{"formula": "Ir(111), with a quarter layer of O in fcc hollows (2×2)", "case": "surface Ir atom (bonded to 9 Ir, and to C of the adsorbate; 1.1 Å below the adsorbate-free surface's top heavy atom) beside reacted ZnEt2 (split into C2H5Zn (on Ir) and C2H5 (on Ir)), coverage 0.98 per nm²", "xc": "r2SCAN ΔSCF on r2SCAN+rVV10 geometries", "remark": "its lab check passed, but had no case like this; other products may be lower", "Ir 4f7/2 XPS peak position on a Fermi-referenced binding-energy scale calibrated with one measured line [eV]": 60.29, "ΔEB(Ir 4f7/2) relative to the substrate line [eV]": -0.52, "initial-state component of the Ir 4f7/2 binding energy shift with respect to the substrate line [eV]": -0.64, "Ir 4f7/2 final-state shift vs. the substrate line [eV]": 0.12}